Computed values

Crystal & Case & Theory & Height of its centre of mass above the sheet's mid-plane [Å] & Lateral distance of the center of mass from the defect center [angstrom] & Angle between the line from the molecule's O to its C and the normal that points away from the sheet [degrees] & sum of the net atomic Bader charges in the molecule [e] & Closest C(molecule)···H(sheet) contact [angstrom] & Closest O(molecule)···H(sheet) contact [angstrom] \\
\hline
one CO molecule on free-standing monolayer h-BN with a pyrene-shaped 16-atom pore (four fused rings) whose 10 edge atoms are each terminated by one H & the relaxed defect's two sides differ, and one is called the upper, in its physisorption well on the upper side & r2SCAN+rVV10 & 0.83 & 0.80 & 127 & 0.00 & 2.65 & 2.57 \\